Calculated properties

| Compound | Space group | Case | Functional | Density of electronic states g(E) within roughly 0.2 eV on either side of the Fermi level [states/eV per atom] |
|---|---|---|---|---|
| HfMoSn3Se10 | Cm | atomically thin sheet, 1 layer | r2SCAN+rVV10+SOC | 0.248 |
| Rh2Al3 | P-3m1 | (0001) surface, 10.2 Å film | r2SCAN meta-GGA | 0.502 |